Simulation summary

According to r2SCAN+rVV10, Tl2RbAsBr6 in R-3, No. 148 has an occupation n_4p per Rb atom of 6.0, a centre of gravity of the occupied Rb 4p states with respect to the top of the valence band of -9.63 eV, an occupation n_6s per Tl atom of 2.0, a centre of gravity of the occupied Tl 6s states with respect to the top of the valence band of -3.47 eV, an occupation n_6p per Tl atom of 0.8 and an occupation n_4s per As atom of 2.0.
At the r2SCAN+rVV10 level, MnKPSe5 in C2/m, No. 12 shows an occupation n_3p per K atom of 6.0, a centre of gravity of the occupied K 3p states with respect to the top of the valence band of -13.54 eV, an occupation n_3d per Mn atom of 5.4, a centre of gravity of the occupied Mn 3d states with respect to the top of the valence band of -3.26 eV, an occupation n_3p per P atom of 3.0 and an occupation n_4p per Se atom of 4.5.